Simulation summary

formula  space group  system  theory  cell volume per atom [Å3/atom]
orthorhombic Ta₃W₂Mo intermetallic  Cmmm  -  EAM (force field)  17
monoclinic Pt₂Fe₂Zr₄SbAs₃  C2  (100) biaxial strain, ε = -4.5%  PET-MAD-S 1.6 (machine-learned potential)  18
CdMnTe2  Cm  -  r²SCAN  33
orthorhombic chromium oxide (Cr₂O)  Pbcn  -  r²SCAN  10